Computed values

* KNaCeSe3 (space group P21/m): r²SCAN+rVV10 hole effective mass along the b axis 1.2 m_e, hole mass 2° off [101] 15 m_e
* Ra2AgF6 (space group Cmce): r²SCAN hole effective mass along the b axis 2.2 m_e, hole effective mass along c 2.3 m_e
* CsAlCr2O8 (space group C2/m): r²SCAN hole effective mass along the b axis 1.3 m_e, effective mass of holes at 4° to the a-axis 6.0 m_e
* RbHg2O2 (space group P-1): r²SCAN effective mass of holes at 7° to the a-axis 0.95 m_e, hole effective mass at 19° from the normal to the ac plane 13 m_e, hole effective mass mh* normal to the (001) plane 26 m_e
* Rb2CuBr7 (space group I4/mmm): r²SCAN+rVV10 ab-plane hole mass 0.81 m_e, hole effective mass along c 12 m_e
* GeSbTe (space group Pnna): r²SCAN+rVV10 hole effective mass along c 0.54 m_e, effective hole mass parallel to a 0.74 m_e, hole effective mass along the b axis 1.4 m_e
* InVO4 (space group C2/m): r²SCAN hole effective mass along the b axis 1.4 m_e, effective mass of holes at 17° to the a-axis 4.6 m_e, effective hole mass along a direction tilted 17° from the normal to the a–b plane 11 m_e
* NaCo2As3O10 (space group P-1): r²SCAN+U hole effective mass along the b axis 14 m_e
* SrCa2SnTe4 (space group P2/m): r²SCAN+rVV10 hole mass 14° off [101] 0.55 m_e, hole effective mass along the b axis 1.8 m_e, hole mass 15° off [10−1] 5.8 m_e
* Ag3BiCl7 (space group Cm): r²SCAN+rVV10 hole effective mass along the b axis 9.5 m_e
* NiFe2Br6Cl2 (space group P-3): r²SCAN+U+rVV10 ab-plane hole mass 1.6 m_e, hole effective mass along c 22 m_e
* K3Ti2Cl9 (space group Cmc21): r²SCAN+U+rVV10 hole effective mass along the b axis 4.2 m_e, effective hole mass parallel to a 7.0 m_e
* C5H8IN3 (space group P21/c): r²SCAN+rVV10 hole effective mass at 4 degrees from the direction perpendicular to the bc plane 4.8 m_e, hole effective mass along the b axis 5.0 m_e, hole mass 4° off the c-axis 31 m_e
* KAlPH (space group P63mc): r²SCAN ab-plane hole mass 0.73 m_e, hole effective mass along c 3.7 m_e
* Ca2CrZrO6 (space group P21/c): r²SCAN+U hole effective mass along the b axis 3.5 m_e, effective mass of holes at 2° to the a-axis 4.1 m_e, effective hole mass along a direction tilted 2° from the normal to the a–b plane 25 m_e
* K2LiNbO4 (space group C2/m): r²SCAN hole effective mass along the b axis 17 m_e, effective hole mass along a direction tilted 9° from the normal to the a–b plane 20 m_e, effective mass of holes at 9° to the a-axis 36 m_e